Computed values

formula, space group, system, theory, remark, top optical phonon [cm-1]
MgCu2-type CaAl2, -, -, PBEsol, without LO-TO splitting, 360
KInF4, I-4m2, on the lattice of KGaF4, PBE, without LO-TO splitting, 526
Co-Au-Pd-Zn compound Co3Au3PdZn, P4mm, -, MACE-MPA-0 (machine-learned potential), without LO-TO splitting, 202
HfVO4, P21212, -, PET-OMat-S (machine-learned potential), without LO-TO splitting, 751